DFT results

Crystal; Space group; Case; Theory; Remark; Result
WTaMoRu5; Cm, #8; -; rev-vdW-DF2; -; density of states within about 0.4 eV of the Fermi level 0.882 states/eV per atom
PtCu2Al; I-4m2, #119; Si-for-Al substitution, 1 out of 8; HSE06; doubtful: it includes the strain energy of another functional's geometry; substitution energy 0.87 eV
Sc6In2N; Fm-3m; neutral N vacancy, 36-atom cell; optB88-vdW; -; density of states within about 0.4 eV of the Fermi level 0.994 states/eV per atom
Co3NiCu4; P3m1, #156; -; r²SCAN; -; "lattice constant a 2.483 Å; lattice constant c 16.75 Å"